Simulation summary

| Formula | Case | Method | Remark | Molecular adsorption energy (negative if bound) [eV] |
|---|---|---|---|---|
| amorphous SiO2 with 4.1 OH per 100 Å² of surface | tricarbonyl(trimethylenemethane)ruthenium adsorbed on a full inhibitor layer of (3-aminopropyl)triethoxysilane (bound by APTES + H* → SiC7H18NO2* + C2H6O; 1.4 per nm²), 1.45 nm² periodic slab model | ωB97M-V//r²SCAN+rVV10 | not checked against measurements; one patch of a glass that a learned potential made; the slab has a lower form | -0.67 |
| a-Si3N4 with an areal density of 4.3 per nm² for NH2 and 4.3 per nm² for NH | tetrakis(dimethylamido)hafnium adsorbed on a full inhibitor layer of 1,2,4-triazole (bound by triazole + NH2* → C2H2N3* + NH3; 3.4 per nm²), less one molecule per cell,, 1.16 nm² periodic slab model | optB88-vdW//r²SCAN+rVV10 | not checked against measurements; one patch of a glass that a learned potential made; the slab has a lower form | -1.45 |
| amorphous Al2O3 with 7.2 OH per 100 Å² of surface | MoOF4 adsorbed on a full inhibitor layer of acetylacetone (enol) (bound by Hacac + OH* → C5H7O2* + H2O; 3.6 per nm²), less one molecule per cell,, 1.11 nm² periodic slab model | r²SCAN+rVV10 | not checked against measurements; one patch of a glass that a learned potential made; the slab has a lower form | -1.29 |
| amorphous HfO2 with 6.7 OH per nm² | MoCl5 adsorbed on a full inhibitor layer of 3-hexyne (bound by hexyne + H* → C6H11*; 2.5 per nm²), 1.19 nm² cell | rev-vdW-DF2//r²SCAN+rVV10 | not checked against measurements; one patch of a glass that a learned potential made; the adsorbed precursor is ionized, so this holds only at about one per cell | -0.69 |
| bare Ru(0001) | trichloro(cyclopentadienyl)hafnium adsorbed on a full inhibitor layer of acetic acid (bound by AcOH → C2H3O2* + ½ H2; 7.6 per nm²), 1.57 nm² cell | optB88-vdW//r²SCAN+rVV10 | not checked against measurements | -0.56 |
| bare copper(111) | RuO4 adsorbed on a full inhibitor layer of diethyl sulfide (bound by Et2S → C4H9S* + ½ H2; 2.7 per nm²), 1.48 nm² periodic slab model | rev-vdW-DF2//r²SCAN+rVV10 | not checked against measurements; the inhibitors move aside, over an unknown barrier | -2.65 |
| bare tungsten(110) | MoOCl4 adsorbed on a full inhibitor layer of butanal (bound by butanal → C4H7O* + ½ H2; 4.0 per nm²), 1.48 nm² periodic slab model | r²SCAN+rVV10 | not checked against measurements; it binds more strongly between the inhibitors; the adsorbed precursor is ionized, so this holds only at about one per cell | -1.36 |